Calculations on substitutional bromine (Br_Si) in diamond cubic silicon (Fd-3m) (charge state +1) with DFT (PBEsol) (remark: rough, as its electronic state depends on the k-points) yield a radial distance R of the 4 nearest Si atoms from Br of 2.70 Å and a k_stretch(Br–Si) for the 4 nearest Si atoms of 0.3 eV/Å².
Calculations on Br on Ge's site in zinc-blende GeSi (F-43m) (ordered model, charge +1) with hybrid DFT (HSE06) (remark: rough, as its electronic state depends on the k-points) yield a radial distance R of the 4 nearest Si atoms from Br of 2.71 Å.